Computed values

r2SCAN+rVV10 predicts that La3Cu3Bi4 (space group I-43d) has an average on-site IFC (La) of 94 N/m, an average on-site IFC (Cu) of 66 N/m and an average on-site IFC (Bi) of 104 N/m. r2SCAN+U predicts that barium manganese titanium oxide (Ba3MnTi2O9) (space group P6_3mc) has an average on-site IFC (Ba) of 119 N/m, an average on-site IFC (Mn) of 405 N/m, an average on-site IFC (Ti) of 332 N/m and an average on-site IFC (O) of 173 N/m.